| Compound | Case | Method | Remark | Work function Φ [eV] |
|---|---|---|---|---|
| FeI2 (iron diiodide) | nanosheet, -1.2% equibiaxial in-plane strain | HSE03 | doubtful: this k-mesh is coarse for a metal | 5.1 |
| Ge2S2SeTe | nanosheet, +1.6% equibiaxial in-plane strain | r2SCAN meta-GGA | doubtful | 5.0 |
| MoS4Ta | nanosheet, in the MoReS4 lattice | GGA-PBE | - | 5.9 |
| Ga2SbScSe2Te4 | nanosheet | GGA-PBE | doubtful | 5.1 |